[DFT-LDA] wurtzite ZnSe (P63mc), Sb substituting for Se, 1 in 18 (remark: doubtful): total spin magnetic moment of the cell = 0.494 μ_B, maximum local spin moment = 0.179 μ_B
[r2SCAN+D3(BJ)] ordered TiS₀.₅Te₁.₅ (Pm, #6), two-dimensional structure, 1 layer thick (remark: doubtful): work function Φ = 5.0 eV
[r2SCAN meta-GGA] Ti₂MoGe₂Si₄ (C222, #21): DOS within ~0.2 eV of EF = 0.283 states/eV per atom
[r2SCAN meta-GGA] GeAsSe, two-dimensional structure: lattice parameter along the a axis = 3.853 angstrom, unit-cell parameter b = 6.928 angstrom, vertical distance between the top and bottom atoms = 3.457 angstrom
[SOGGA] Fe2CoGe (F-43m): DOS within ~0.4 eV of EF = 0.665 states/eV per atom, spin polarization ratio near the Fermi energy = -4.60 %, maximum local spin moment = 2.661 μ_B
[r2SCAN-L] TaSnSe₂(112̄0) surface (P6̄m2, #187), 10.2 Å thick film (remark: doubtful: it includes the strain energy of another functional's geometry): surface energy per unit area = 0.8 J m-2
[r2SCAN+D3(BJ)] Li₂HfBr₆ (P3̄1m, #162), two-dimensional structure, 1 layer thick: calculated E_gap = 3.8 eV
[HSE12] Na₄AgI₅(112̄0) surface (R3̄m, #166), 6.7 Å thick film: calculated smallest direct gap = 3.639 eV
[r2SCAN meta-GGA] AuSnSb₂(110) surface (I4̄2d, #122), 4.5 Å thick film: mean NN distance = 2.671 angstrom, film thickness measured between the outermost atomic centers = 2.984 angstrom, closest atom–atom distance = 2.619 angstrom
[PET-MAD-S 1.6 (machine-learned potential)] TaNbSi (Fmmm, #69) (remark: without LO-TO splitting): ω_max(Γ) = 391 cm⁻¹
[DFT (PBEsol)] PdNiSb (F4̄3m, #216), Ge replacing Sb, substitution level 1/8: ΔE_sub = 0.4 eV
[DFT-LDA] AgCuS (Pnma), (100) surface, 15.9 Å film (remark: doubtful: it includes the strain energy of another functional's geometry): surface energy per unit area = 0.8 J m-2
[HSE06 hybrid DFT] Pt16Au2Ag9 (Imm2), close pair (remark: doubtful: it includes the strain energy of another functional's geometry): pair association energy (negative favors association) = 0.001 eV
[HSE06+D3(BJ)] AsSeCl (C2/m), neutral As-on-Se antisite, 36-atom cell (remark: doubtful: a missing or small moment may come from starting with too little spin, or none): calculated largest gap near EF = 1.320 eV, calculated energy gap between occupied and unoccupied states = 0.000 eV
[DFT (PBEsol)] In₃Al₅PAs₇ (Pm, #6), neutral Al on the As site (site 7 of 7), 32-atom supercell, referenced to the pure elements (remark: doubtful): E_form = 3.1 eV
[DFT-LDA] NbMo2Pt4Al4 (Cm), neutral Pt vacancy (next to 2 Al, 2 Mo, 2 Nb and 6 Pt), 33-atom cell, from the pure elements (remark: doubtful: it includes the strain energy of another functional's geometry): E_form = 2.5 eV
[BEEF-vdW] Ca₈Sb₅Te (I4̄, #82), Pb replacing Sb (site 1 of 2), substitution level 1/10 (remark: doubtful: the average over energy may be far from the value at the Fermi level itself, and can even change the other way): DOS within ~0.4 eV of EF = 0.353 states/eV per atom
[MACE-MPA-0 (machine-learned potential)] MgRh3In2 (P-3m1): cell volume per atom = 16 Å^3/atom
[HSE06+D3(BJ)] ZrW₂MoSe₇S (Pm, #6) (remark: doubtful: it includes the strain energy of another functional's geometry): ZrW₂MoS₈–ZrW₂MoSe₈ mixing energy (Pmm2 endmembers as reference) = 8.413 meV atom⁻¹
[r2SCAN meta-GGA] ScRh₆Ga₅ (Cmmm, #65): DOS within ~0.4 eV of EF = 0.342 states/eV per atom
[r2SCAN meta-GGA] Mn3Ir2Pt10Ga (P4mm), middle pair: lattice parameter along the a axis = 3.880 angstrom, c = 15.68 angstrom, d_min(Ir–Ir) = 3.913 angstrom
[DFT-LDA] Mg5S4Se (I4/mmm), (100) surface, 7.4 Å film: surface energy per unit area = 1.0 J m-2
[DFT (PBEsol)] TaW₃N₄ (P6̄m2, #187), O replacing N (next to 3 Ta and 3 W), substitution level 1/16: DOS within ~0.4 eV of EF = 0.445 states/eV per atom
[HSE12] CaPt₂AlSi(100) surface (P4/nmm, #129), 12.4 Å thick film: work function Φ = 3.9 eV